monoclinic MoBa3O6 (C2/m), -1% biaxial strain in the (010) plane by HSE06 hybrid DFT => theoretical energy gap 3.33 eV
tetragonal AuAg2Hf (I4/mmm) by optB88-vdW => theoretical energy gap 0.00 eV